* indium zinc oxide (amorphous, 1 In per 5 Zn), O atom (bonded to 4 Zn; 2.96 Å from the defect) at interstitial H (charge -1; as H on metal; nearest metals Zn at 1.7 Å, Zn at 1.7 Å, Zn at 1.7 Å, Zn at 3.3 Å and Zn at 3.4 Å): DFT-r2SCAN (remark: such values missed their lab check; a learned potential made the glass; usually not the lowest form at this charge; the sign means little, as η is near 1) quadrupole coupling C_Q of ¹⁷O -1.84 MHz, field-gradient asymmetry η 0.91
* magnesium adatom on aluminum (111): r2SCAN+rVV10 (remark: this method missed its lab check on barriers) hopping diffusion barrier in the easiest direction 0.032 eV
* MgAl2O4 spinel, Bi-on-Al substitution: DD-RSH-CAM (remark: spin-orbit coupling matters here, and is left out; a charge may not be stable; the host's gap may be too wide) transition level above valence band (+2/+1) 4.11 eV, transition level below conduction band (+2/+1) 5.13 eV, transition level above valence band (+1/0) 4.15 eV, transition level below conduction band (+1/0) 5.09 eV
* Ba/W co-substituted Hf0.5Zr0.5O2 (monoclinic, P21/c) with cation fractions of 6.25% and 6.25%, respectively, fully relaxed, single Hf14Zr14Ba2W2O64 SQS: DFT-PBEsol (remark: not checked against measurements) energy relative to the polar Pca21 phase -31.1 meV per formula unit